Calculated properties

LaWN3 (P21/m) by r2SCAN -> average nearest-neighbor distance at the 6-coordinate La site 2.528 angstrom